DFT results

Q: What does PBEsol give for the (100) surface of Ba2TbNbO6 [I4/m] (11.9 Å film)?
A: The largest atomic spin magnetic moment is 5.785 μB.

Task: estimate the HSE12s result for monoclinic Ag3Zn2 [#12].
Answer: calculated band-gap energy 0.0 eV

Task: estimate the HISS result for a (10-10)-oriented hexagonal Ni2W surface [#191] (3.5 Å thick film) (remark: doubtful).
Answer: work function 4.7 eV

Q: What does N12 give for a (001)-oriented monoclinic La2O6SnSr surface [#14] (12.0 Å thick film)?
A: The calculated smallest direct gap is 2.096 eV.

Task: estimate the HSE06 result for a (100)-oriented orthorhombic MoV surface [#59] (9.2 Å thick film).
Answer: calculated band-gap energy 0.0 eV

Task: estimate the HSE06 result for the neutral germanium self-interstitial in trigonal Ga2Ge2La [#164] (30-atom supercell, referenced to the pure elements) (remark: doubtful: it includes the strain energy of another functional's geometry).
Answer: E_f 1.2 eV

Task: estimate the HSE06 result for a (100)-cut slab of AuCuRb2Te2 (~8 Å thick, indexed on the ordered crystal's axes, outermost Rb replaced by K).
Answer: calculated smallest direct gap 2.168 eV

Task: estimate the PBEsol result for a (110)-cut slab of Pd2ScY (approx. thickness 7 Å, Cu instead of the outermost Pd).
Answer: average nearest-neighbour interatomic distance 2.756 Å, vertical height h between the lowest and highest atoms 4.919 Å and distance from a substituted site to the nearest host atom in the film 2.621 Å